Calculated properties

amorphous multicomponent oxide with In, Ga and Zn cations in a mole ratio of 1:1:4, O atom (bonded to 1 In and 2 Zn at 1.92 to 2.13 Å), defect-free, quenched sample 6 / r2SCAN with semicore states (remark: such values missed their lab check; a learned potential made the glass) / ¹⁷O NMR quadrupolar coupling parameter C_Q: 4.28 MHz